{"formula": "CsClF2", "sg": "R-3m, rhombohedral", "case": "I on the Cl site, 1 in every 8 substituted", "xc": "MACE-MPA-0 (machine-learned potential)", "substitution energy [eV]": -0.63}
{"formula": "Hf2PdNi3Al2", "sg": "P-4m2, tetragonal", "case": "Mn on the Ni site (site 2 of 3), 1 in every 12 substituted", "xc": "PBEsol", "substitution energy [eV]": 0.73}